{"compound": "HoThAsSe", "space_group": "P4/mmm", "method": "DFT-r2SCAN", "calculated density [g cm⁻³]": 9.03, "D(E_F) [per eV per atom]": 0.541}
{"compound": "AlCl2F", "space_group": "C2/m", "method": "optB86b-vdW", "calculated density [g cm⁻³]": 2.44, "signed distance to the hull of all other phases (positive above) [meV atom⁻¹]": 70}
{"compound": "K3Pt2O4", "space_group": "Cmcm", "method": "DFT-r2SCAN", "calculated density [g cm⁻³]": 5.86, "signed distance to the hull of all other phases (positive above) [meV atom⁻¹]": -69, "cohesive energy per atom [eV per atom]": 4.02}
{"compound": "PrMg5Pt2", "space_group": "Immm", "method": "DFT-PBEsol", "calculated density [g cm⁻³]": 6.38, "D(E_F) [per eV per atom]": 0.50}
{"compound": "LiRhO2", "space_group": "Cmc21", "system": "no spin", "method": "r²SCAN+U+rVV10", "calculated density [g cm⁻³]": 6.21}
{"compound": "Ti2Ta3C3N2", "space_group": "R3m", "method": "DFT-r2SCAN", "calculated density [g cm⁻³]": 11.10, "signed distance to the hull of all other phases (positive above) [meV atom⁻¹]": 57, "cohesive energy per atom [eV per atom]": 7.70, "D(E_F) [per eV per atom]": 0.36}
{"compound": "MgCu4In", "space_group": "F-43m", "method": "DFT-PBE", "calculated density [g cm⁻³]": 7.36, "signed distance to the hull of all other phases (positive above) [meV atom⁻¹]": -34, "cohesive energy per atom [eV per atom]": 3.10, "D(E_F) [per eV per atom]": 0.46}
{"compound": "Pb2ZnWO6", "space_group": "C2", "method": "DFT-r2SCAN", "calculated density [g cm⁻³]": 9.06, "signed distance to the hull of all other phases (positive above) [meV atom⁻¹]": 33, "cohesive energy per atom [eV per atom]": 5.01}
{"compound": "KEuW2O6", "space_group": "Fm-3m", "method": "DFT-r2SCAN", "calculated density [g cm⁻³]": 8.83, "signed distance to the hull of all other phases (positive above) [meV atom⁻¹]": 85, "cohesive energy per atom [eV per atom]": 6.06, "D(E_F) [per eV per atom]": 0.26}
{"compound": "Ti5Al11", "space_group": "P4mm", "method": "DFT-r2SCAN", "calculated density [g cm⁻³]": 3.55, "signed distance to the hull of all other phases (positive above) [meV atom⁻¹]": 17, "cohesive energy per atom [eV per atom]": 4.38, "D(E_F) [per eV per atom]": 0.39}
{"compound": "RbLiSi2O5", "space_group": "P21", "method": "DFT-r2SCAN", "calculated density [g cm⁻³]": 3.11, "signed distance to the hull of all other phases (positive above) [meV atom⁻¹]": -20, "cohesive energy per atom [eV per atom]": 5.68}
{"compound": "Zr5FeAl4", "space_group": "Cm", "method": "DFT-r2SCAN", "calculated density [g cm⁻³]": 5.50, "signed distance to the hull of all other phases (positive above) [meV atom⁻¹]": 36, "cohesive energy per atom [eV per atom]": 5.19, "D(E_F) [per eV per atom]": 0.57}
{"compound": "ScRh2Sn", "space_group": "Fm-3m", "method": "DFT-PBE", "calculated density [g cm⁻³]": 9.14, "signed distance to the hull of all other phases (positive above) [meV atom⁻¹]": -129, "cohesive energy per atom [eV per atom]": 5.54, "D(E_F) [per eV per atom]": 1.19}
{"compound": "RuBeP", "space_group": "P4/nmm", "method": "DFT-r2SCAN", "calculated density [g cm⁻³]": 6.88, "cohesive energy per atom [eV per atom]": 4.73, "D(E_F) [per eV per atom]": 0.46}
{"compound": "MgNiO2", "space_group": "P4/mmm", "method": "r²SCAN+U+rVV10", "calculated density [g cm⁻³]": 5.24, "signed distance to the hull of all other phases (positive above) [meV atom⁻¹]": -4}
{"compound": "LiCaZr2F11", "space_group": "C2/m", "method": "DFT-r2SCAN", "calculated density [g cm⁻³]": 3.40, "signed distance to the hull of all other phases (positive above) [meV atom⁻¹]": 38, "cohesive energy per atom [eV per atom]": 5.60}